Computed values

| Compound | Symmetry | Case | Theory | Remark | Result |
|---|---|---|---|---|---|
| Cs2BaI4 | C2/m | - | HSE06 | - | theoretical minimum direct band gap 4.583 eV |
| ordered Cd$_{0.25}$Hg$_{0.25}$Zn$_{0.5}$Te | P$\bar{4}$m2 | - | r²SCAN | - | heat of formation -0.46 eV atom⁻¹ |
| Sr$_{2}$Zn$_{3}$O$_{5}$ | - | slab model of the (010) surface, thickness: approx. 8 Å, indexing: ordered cell | PBEsol | - | electron affinity χ 2.94 eV |
| MgBeSi2As4 | I-4 | - | PBEsol | - | atomic volume 21.1 Å^3/atom |
| Sb$_{4}$AsTe$_{7}$ | P$\bar{3}$m1 | Cl replacing Te (site 4 of 4), with 3.57% chlorine | r2SCAN-L | - | density of states N(E) averaged over approximately E$_{F}$ ± 0.4 eV 0.396 states/eV per atom |
| TlAlI4 | P21/c | neutral Al-on-Tl antisite, 24-atom cell, from the pure elements | LDA | doubtful: it includes the strain energy of another functional's geometry | ΔE$_{f}$ 1.51 eV |
| Ti$_{3}$Sn | Pm$\bar{3}$m | Na replacing Sn, 1 of 8 replaced | r2SCAN-L | - | density of states N(E) averaged over approximately E$_{F}$ ± 0.4 eV 1.388 states/eV per atom |
| Y4GeBiTe2 | P2/m | - | LDA | - | atomic volume 27.3 Å^3/atom |
| HfSnO$_{4}$(010) | P2/c | slab thickness = 11.5 Å | HSE06 | - | specific surface energy 1.53 J/m² |
| Ca$_{6}$Pt$_{2}$Au | P$\bar{3}$1m | - | PET-MAD-S 1.6 (machine-learned potential) | - | heat of formation -0.66 eV atom⁻¹ |
| ordered Cd$_{0.875}$Hg$_{0.125}$Se | P3m1 | neutral Se vacancy defect (site 1 of 8), pure-element reservoirs, 48-atom supercell | HSE06 | doubtful: it includes the strain energy of another functional's geometry | ΔE$_{f}$ 3.17 eV |
| orthorhombic LaGaO$_{3}$ | - | Eu replacing La, 1 of 8 replaced | PBEsol | - | M$_{tot}$ per cell 6 μB; largest on-site spin moment 6.005 μB |
| BaCu$_{2}$Te$_{2}$(010) | Pnma | slab thickness = 4.4 Å | PBEsol | - | electron affinity χ 2.71 eV |
| ordered KRhSe$_{0.5}$S$_{1.5}$ | Cm | - | r²SCAN | - | transverse sound velocity v$_{t}$ of the polycrystalline aggregate 2.862 km/s; Debye temperature Θ$_{D}$ from the average sound velocity 344.1 K |
| VPd2NiGe2 | P21/m | (100) surface, 18.6 Å film | optPBE-vdW | - | work function φ 4.76 eV |
| BaSi$_{4}$O$_{9}$ | P$\bar{6}$c2 | Te replacing Si (6-fold site), 1 of 8 replaced | r²SCAN | - | theoretical max. energy gap near E$_{F}$ 4.115 eV; theoretical gap between the highest occupied and lowest unoccupied levels 4.115 eV |